Calculated properties

| Compound | Symmetry | Case | Theory | Zero-phonon line energy E_ZPL for capture of an electron by the defect with charge +1 [eV] | Relaxation energy E_rel (electron capture, initial charge +1) [eV] | Mean phonon energy ħω for electron capture at q = +1 [meV] | Lower bound to the Huang-Rhys S factor for electron capture at a centre in charge state +1 | Configuration-coordinate crossing-point barrier for electron capture by the +1 charge state [eV] |
|---|---|---|---|---|---|---|---|---|
| Bi2ZnBa2 | Ibam, orthorhombic | Zn_Bi | r2SCAN+rVV10 with HSE06 band edges | 0.29 | 0.17 | 11 | 15.2 | 0.02 |